Calculated properties

Crystal & Symmetry & System & Functional & Computed E$_{gap}$ [eV] & measured \\
\hline
MgZnO$_{2}$ & Pmc2$_{1}$, orthorhombic & (010) face, 11.2 Å thick film & HSE06@PBE & 3.5 & Mg0.5Zn0.5O (alloy): band gap = 4.5 eV (film) \\
CuPt-ordered GaAlAs$_{2}$ & - & (11$\bar{2}$0) face, 12.1 Å thick film & HSE06@PBE & 1.5 & - \\